Computed values

## InN, (10-10) film, about 12 Å thick, with Ga for the outermost In
PBEsol results
ionization energy: 5.48 eV

## ordered GaAs0.5Sb0.5 in Pmc21, (010) surface, film 14.6 angstroms in thickness
PBE results
ionization energy: 4.45 eV